DFT results

Formula & Symmetry & System & Theory & Remark & Result \\
\hline
CuSbSe & Pnma & (0 1 0) face, 6.1 Å thick & HSE06 hybrid DFT & - & calculated lowest direct band-gap energy E_dir 1.165 eV \\
CrGeO4 & I41md & (1 1 0) face, 4.4 Å thick & r2SCAN meta-GGA & - & largest local spin magnetic moment μ_spin 1.703 Bohr magnetons \\
wurtzite-derived cadmium germanium nitride & - & (0 1 0) face, 13.7 Å thick & r2SCAN meta-GGA & - & electron affinity χ 4.59 eV \\
niobium ruthenium telluride (Nb2RuTe4) & C2/m & (1 1 0) face, 3.5 Å thick & r²SCAN+SOC & - & workfunction 4.72 eV \\
ZrMo3S6Te2 & P3m1 & neutral Mo-on-Te antisite (site 1 of 2), 36-atom cell & HSE06 hybrid DFT & - & N(E) within ~0.4 eV of EF 0.229 states/eV per atom \\
potassium copper hydride (KCuH2) & C2/m & Mg on the Cu site (Mg_Cu), sublattice concentration 1/8 & DFT (PBEsol) & - & lattice parameter a 11.31 angstrom; unit-cell edge length b 4.694 angstrom; unit cell dimension c 5.670 angstrom; mean dopant–neighbour distance over the 4 closest atoms 1.938 angstrom; relative change in volume per atom 5.469 % \\
titanium tantalum indium carbide (Ti3TaIn2C2) & P3m1 & - & DFT (PBEsol) & - & formation energy from the elements -0.71 eV atom⁻¹ \\
BaIrIn2 & Cmcm & (110) surface, 12.3 Å film & HSEsol+SOC & doubtful: it includes the strain energy of another functional's geometry & surface energy per unit area 1.03 J m⁻² \\
niobium indium sulfide (Nb6InS8) & P3 & - & r2SCAN meta-GGA & - & lattice parameter a 9.711 angstrom; unit cell dimension c 3.367 angstrom \\
Au-Cu-Ag compound Au9CuAg2 & Cmmm & - & PET-OMat-S (machine-learned potential) & - & formation energy from the elements -0.02 eV atom⁻¹ \\
2H-niobium(IV) sulfide & - & Li on the Nb site (Li_Nb), sublattice concentration 1/8 & r²SCAN+D3(BJ) & - & substitutional energy 3.22 eV \\
V-Mo compound VMo4 & C2/m & (0 0 1) face, 5.3 Å thick & HSE06 hybrid DFT & doubtful: it includes the strain energy of another functional's geometry & surface energy per unit area 3.43 J m⁻² \\
Sr-Ca compound Sr2Ca & I4/mmm & (1 1 0) face, 8.7 Å thick & HSE12 & - & N(E) within ~0.2 eV of EF 0.983 states/eV per atom \\
LaAsP & P21/c & (010) surface, 13.4 Å film & HSEsol+SOC & doubtful & workfunction 3.48 eV \\
ZnBi2O6 & P-31m & (11-20) surface, 10.9 Å film & DFT (PBEsol) & - & surface energy per unit area 0.85 J m⁻² \\
Pb3S2Se & C2/c & (0 1 0) face, 12.7 Å thick & sX-LDA & - & calculated band-gap energy 1.34 eV \\